Si$_2$C$_3$ (I$\bar{4}$m2), under uniaxial strain of +2.4% in the [001] direction, other dimensions fixed by GGA-PBEsol => harmonic mean of the directional hole effective masses 0.535 m0, strain energy per atom 7.910 meV atom⁻¹, uniaxial stress σ (positive in tension) 11.57 GPa
ordered Ti$_{0.75}$Zr$_{0.25}$O$_2$ (P$\bar{4}$m2), with the lattice vectors of Hf$_3$ZrO$_8$ by GGA-PBEsol => average electron effective mass 0.79 m0
FeCo$_2$Ni (P4/mmm) by DFT-LDA => cell volume per atom 10.2 Å^3/atom
CrCl3, sheet, on the lattice of CrBr3 by GGA-PBE => average nearest-neighbor distance 2.407 angstrom, thickness between the outermost atoms 2.588 angstrom, average Cl-site bond length (2 nearest neighbors) 2.407 angstrom